First-principles data

r2SCAN+rVV10 gives Ag9Te4 [I4122] a density of 8.32 g/cm³, an energy above competing phases of 88 meV/atom, a cohesive energy of 2.93 eV/atom and a states at Fermi level of 0.22 per eV per atom.

G0W0 from r2SCAN gives thallium rhenium technetium oxide (Tl2ReTc3O16) [#2] a calculated band gap by G0W0 of 4.00 eV.

DFT (r2SCAN) gives platinum silver gold boride (Pt19Ag6Au5B4) [#157] a density of 17.45 g/cm³, an energy above competing phases of 37 meV/atom, a cohesive energy of 5.04 eV/atom and a states at Fermi level of 0.37 per eV per atom.

r2SCAN+rVV10 gives Sb8O11 [P3m1] a density of 5.55 g/cm³, an energy above competing phases of 38 meV/atom and a cohesive energy of 4.15 eV/atom.

r2SCAN+rVV10 gives MgNiP2S6 [#4] a bulk modulus of 35 GPa.

DFT (r2SCAN) predicts that AuTa14C7S14 [#148] has a volume of 18 Å³/atom.

DFT (r2SCAN) predicts that intermetallic Pd4Bi [#166] has a formation energy of -0.2 eV/atom.

HSE06, as a correction to r2SCAN+rVV10 predicts that the (100) face of lanthanum bismuth oxide (La2Bi4O9) [#5] (remark: the crystal distorts in a learned potential) has an ionisation energy by HSE06 at the most stable face of 4.61 eV and an electron affinity by HSE06 of 2.15 eV.